First-principles data

Crystal & Space group & Case & measured & Method & Remark & Result \\
\hline
hexagonal Ti6BSnSi & P-6 & - & - & revPBE & - & E_form -0.5 eV/atom \\
trigonal TaMoN & P3m1 & - & - & PET-OMAD-S (machine-learned potential) & - & B0 276 GPa \\
lonsdaleite (C) & P6_3/mmc & (10-10) biaxial strain, ε∥ = -4.5%, ε⊥ = 0 & unstrained C (diamond): smallest direct gap = 7.3 eV (E0' transition) & non-SCC DFTB (tight binding) & - & calculated minimum direct band gap 7.452 eV \\
tetragonal InGaAl2N4 & P-42m & - & - & GW (G₀W₀@PBE) & - & calculated minimum direct band gap 2.663 eV \\
rhombohedral MnPtF6 & R-3 & - & - & PET-OMat-S (machine-learned potential) & not the ground state & B0 22 GPa \\
MoS2 & - & sheet, +2.4% biaxial strain in its plane & - & PET-OMat-S (machine-learned potential) & without LO-TO splitting & highest Γ-point phonon frequency 448 cm⁻¹ \\
rhombohedral MgMnAs2 & R3m & using the MgIrAs2 cell parameters & - & GGA-PBE & - & average nearest-neighbor distance ⟨dNN⟩ 2.404 Å; mean bond length between the Mn site and its 4 nearest neighbours 2.384 Å \\
Ti3AlC2 MAX phase & - & - & - & GGA-PBEsol & - & E_form -0.8 eV/atom \\
trigonal VSnSe4 & P-3m1 & - & - & PBE+D3(BJ) & - & magnetic moment 0.2 μB/atom \\
TaVO5 & Pnma & - & - & GGA-PBEsol & - & conduction-band effective mass 0.69 m_0 \\
orthorhombic MgZnF4 & Cmmm & biaxial ε∥ = -2.25%, (001) plane & - & LDA & doubtful & average in-plane stress (σxx + σyy)/2 (tensile > 0) -4.533 GPa \\
orthorhombic Pb2SnTe4 & Ama2 & - & - & MACE-MPA-0 (machine-learned potential) & - & lowest Γ-point phonon frequency excluding acoustic modes (imaginary reported as negative) 14.92 cm⁻¹ \\
tetragonal NiHg & P4/mmm & using the PdHg cell parameters & - & GGA-PBE & - & average nearest-neighbor distance ⟨dNN⟩ 2.896 Å; mean bond length between the Ni site and its 12 nearest neighbours 2.959 Å \\
WSSe & - & two-dimensional structure & - & WC & doubtful & vacuum work function 4.8 eV \\
monoclinic GeSn3S5Se3 & Pm & - & - & MACE-MPA-0+D3(BJ) (machine-learned potential) & - & B0 35 GPa \\
orthorhombic Ru2Rh & Cmcm & uniaxial ε_[100] = -2.4%, ε⊥ = 0 & - & GGA-PBEsol & - & average DOS within approximately ±0.2 eV of the Fermi level 0.829 states/eV per atom; strain energy Es 15.68 meV/atom; σ (uniaxial, tension positive) -15.90 GPa \\
orthorhombic MnCu7Bi4 & Amm2 & - & - & GGA-PBEsol & - & average DOS within approximately ±0.4 eV of the Fermi level 0.428 states/eV per atom; spin polarisation near the Fermi level -15.78 %; largest local spin magnetic moment μ_spin 3.284 μ_B \\
hexagonal PCl3 & P6_3 & - & - & SevenNet-l3i5+D3(BJ) (machine-learned potential) & - & elastic stiffness constant C44 2.92 GPa; Poisson's ratio νH in the Hill approximation 0.317 \\
orthorhombic Y3Al5N8 & Cmm2 & - & - & PET-MAD-S 1.6+D3(BJ) (machine-learned potential) & without LO-TO splitting & highest Γ-point phonon frequency 745 cm⁻¹ \\
monoclinic Cs2AlGaS4 & C2 & biaxial ε∥ = +1.2%, (001) plane & - & r²SCAN & - & volume 32 Å³ per atom \\
tetragonal Mn6SnGeC2 & P4/mmm & biaxial ε∥ = -3%, (001) plane & - & GGA-PBEsol & - & unit cell dimension a 3.679 Å; cell parameter along the c axis 7.712 Å; density ρ 8.668 g cm⁻³; average nearest-neighbor distance ⟨dNN⟩ 2.011 Å; shortest bond length from Mn to its first coordination sphere 1.842 Å; distance from Mn to its farthest first-shell neighbor 1.933 Å \\
MnCl2 & C2/m & -2% biaxial strain in the (001) plane & - & rev-vdW-DF2 & - & largest local spin magnetic moment μ_spin 4.386 μ_B; strain energy Es 4.820 meV/atom; average in-plane stress (σxx + σyy)/2 (tensile > 0) -1.579 GPa \\
hexagonal NbGa2 & P6/mmm & - & - & PET-MAD-S 1.6 (machine-learned potential) & - & volume 16 Å³ per atom \\
trigonal MgCd3O4 & P3m1 & - & - & BLYP & - & calculated bandgap 0.3 eV \\